r2SCAN predicts that an O atom (bonded to 3 Ga; 3.53 Å from the defect) at interstitial H (charge +1; as a hydroxyl; nearest metals Ga at 2.3 Å, Ga at 2.3 Å, Ga at 2.5 Å, Ga at 2.5 Å and Ga at 3.1 Å) in a-Ga$_2$O$_3$ (remark: not checked against measurements; a learned potential made the glass; without the cell's charged background, about 0.2 eV higher per unit of positive charge; with the core hole its sign may differ) has an initial-state ΔBE(O 1s) vs. the O mean in the defect-free film of -0.04 eV and an initial-state oxygen 1s core-electron binding energy minus that of the same atom without the defect of 0.06 eV.
PBEsol ΔSCF on r²SCAN+rVV10 geometries gives a surface Ta atom (bonded to H and 3 N, and to C and Si of the adsorbate; 0.1 Å above the adsorbate-free surface's top heavy atom) beside reacted SiMe3(NMe2) (split into C4H12NSi (on Ta), CH2 (on Ta) and H (on Ta)) on bare θ-TaN(0001), ending in Ta (coverage 1.12 per nm²) (remark: its lab check passed, but had no case like this; the surface is metastable, as it has a lower form; other products may be lower) a ΔBE(Ta 4f7/2) vs. the substrate peak of -0.68 eV.
TASK on r²SCAN geometries gives Ge (Fd-3m) with Mg on 1.56% of the Ge sites (6.8×10²⁰ cm⁻³) (periodic array of neutral dopants, at the undoped r2SCAN lattice, no spin-orbit coupling, conduction band edge taken at L) (remark: not checked against measurements) a depth of E$_F$ below the valence-band edge for rigid undoped-host bands with the same hole count of 0.543 eV and a rigid-band density of states at the Fermi level of the undoped host at the same hole concentration of 4.4e+21 per eV per cm³.
PBEsol on HSE06 geometries predicts that a defect pair of a Mg atom occupying a Hf lattice site and a Li interstitial defect in m-hafnium dioxide (charge 0, spin 1/2, about C1 symmetry, nucleus: Li with 5 O at 1.85 to 2.18 Å, 1 Mg at 2.35 Å and 2 Hf at 2.74 to 2.78 Å, part of the defect, 2.18 Å from the atom with the most spin) (remark: this charge is never the stable one) has an a$_{iso}$(⁷Li) of -2.53 MHz, an anisotropic ⁷Li hyperfine constant b (A∥ = a + 2b) of 1.53 MHz, a ⁷Li quadrupolar coupling constant C$_Q$ of 0.11 MHz and a spin density integrated over the atom's Voronoi cell of 0.001 electrons.
HSE06 predicts that the arsenic vacancy with added hydrogen near the interface of pseudomorphic In$_{0.5}$Ga$_{0.5}$As on InP(001) (d$_{int}$ = 0.8 Å (in In$_{0.5}$Ga$_{0.5}$As, from interface #1)) (remark: one site in one model; not checked against measurements) has an E$_{bind}$ of H (isolated-atom reference, positive = stable against loss of the atom), same charge +1 with and without the atom of 1.96 eV, an E$_{bind}$ of H (isolated-atom reference, positive = stable against loss of the atom), same charge 0 with and without the atom of 2.80 eV, an E$_{bind}$ of H (isolated-atom reference, positive = stable against loss of the atom), same charge -1 with and without the atom of 2.52 eV, an E$_{bind}$ of H (isolated-atom reference, positive = stable against loss of the atom), same charge -2 with and without the atom of 2.59 eV, an energy released on binding a free H atom with the Fermi level in the middle of the In$_{0.5}$Ga$_{0.5}$As band gap of 2.37 eV and an E$_{bind}$(H) (isolated-atom reference, exothermic positive, E$_F$ = E$_{CBM}$ of In$_{0.5}$Ga$_{0.5}$As) of 2.63 eV.
DD-PBE0 on HSE06 geometries gives Hf on Al's site next to a vacancy of Al in θ-Al2O3 (C2/m) (charge 0, spin 1, on the Al site with 4 O at a mean 1.77 Å and the Al site with 4 O at a mean 1.77 Å, about Cs symmetry, nucleus: O with 3 Al at 1.77 to 1.89 Å, 2.49 Å from the atom with the most spin, mean of 2 alike) (remark: the ground state is unsure) an isotropic hyperfine parameter a for ¹⁷O of -12.9 MHz, an anisotropic part b of the ¹⁷O hyperfine interaction (A∥ = a$_{iso}$ + 2b) of -7.29 MHz, a ¹⁷O quadrupole coupling constant of 2.23 MHz and a spin density integrated over the atom's Voronoi cell of 0.079 electrons.
DD-r²SCAN predicts that a Re atom occupying a Cd lattice site in cadmium(II) telluride (N↑ − N↓ equivalent to 0 μB at q = +1 and 1 μB at q = 0, higher-lying local minimum at q = 0) (remark: a lower electronic state was found; such values missed their lab check) has an E$_{rel}$ (q = +1, from the q = 0 geometry) of 0.26 eV, a Huang–Rhys factor S for relaxation in charge state +1 from the geometry of charge state 0 of 25, an effective phonon frequency ħΩ for charge state +1 in the +1/0 configuration coordinate diagram of 9 meV, an E$_{rel}$ (q = 0, from the q = +1 geometry) of 0.25 eV, a Huang–Rhys factor S for relaxation in charge state 0 from the geometry of charge state +1 of 24 and an effective phonon frequency ħΩ for charge state 0 in the +1/0 configuration coordinate diagram of 9 meV.
r2SCAN gives an O atom (bonded to 3 Ga and 1 Zn; to 2 Ga and 2 Zn without the defect; 2.42 Å from the defect) at an O vacancy holding one H (charge +1; as H on metal; the missing O was bonded to 3 Ga; nearest metals Ga at 1.8 Å, Ga at 1.9 Å, Ga at 2.8 Å, Ga at 3.5 Å and Ga at 3.7 Å) in a-Ga-Zn-O (cation ratio Ga:Zn = 2:1) (remark: such values missed their lab check; a learned potential made the glass; includes a lasting rearrangement of the glass) a ¹⁷O quadrupole coupling constant (C_Q) of -1.82 MHz and a quadrupole asymmetry parameter η of 0.61.
r²SCAN+rVV10 gives a free-standing (010) film of 6 cation layers cut from polar orthorhombic (Pca21) HfO2 (polar axis c, 2×1 cell, bare, doped with 2 Gd for Hf and 1 O vacancy per 53 Å² cell, dopants in the second cation layer at the face with the higher vacuum level before doping) (remark: not checked against measurements) a mean bond-vector displacement upon doping in cation plane 1, counted from the undoped film's higher-vacuum-level face of 1.03 Å, a mean bond-vector displacement upon doping in cation plane 2, counted from the undoped film's higher-vacuum-level face of 0.86 Å, a mean bond-vector displacement upon doping in cation plane 3, counted from the undoped film's higher-vacuum-level face of 0.36 Å, a mean bond-vector displacement upon doping in cation plane 4, counted from the undoped film's higher-vacuum-level face of 0.12 Å, a mean bond-vector displacement upon doping in cation plane 5, counted from the undoped film's higher-vacuum-level face of 0.07 Å and a mean bond-vector displacement upon doping in cation plane 6, counted from the undoped film's higher-vacuum-level face of 0.04 Å.
harmonic transition-state theory on RPBE//rev-vdW-DF2 predicts that the reaction Rh(cod)(Cp)* → Rh(cod)* + (Cp)* on Rh(211) precovered with 7.9 NH per nm² (1.78 nm² cell, cod: 1,5-cyclooctadiene) (remark: may be too fast, as any rise to the separated fragments isn't counted) has a log10 of the reactive uptake coefficient at 300 °C, excluding site blocking by the layer of -41.6.
PBEsol predicts that the band of the B-H stretch of BH bonded to B and Si (one mode per cell) at the reacting site after the step Si-H* + B2H6 → Si-B2H5* + H2 on H–Si(100)(2×1) with one Si–H bond per dimer atom (1.2 nm² per periodic cell) (remark: not checked against measurements; the product may have lower forms) has an IR intensity per cell with the field normal to the surface of 6.4 km/mol.
r²SCAN on r²SCAN+rVV10 geometries gives a Cl atom (bonded to 3 Pd of the surface) of reacted ClF3 (split into Cl (on Pd) and 3 × F (on Pd)) on bare Pd(111) (coverage 0.95 per nm²) (remark: other products may be lower) a net Bader charge of the chlorine atom in the ground state of -0.35 e, an atoms-in-molecules (AIM) charge on Cl with the core vacancy present and its charge counted of 0.02 e and an increase in the adsorbate's Bader electron population with the core hole (an overestimate of the charge transfer) of 0.65.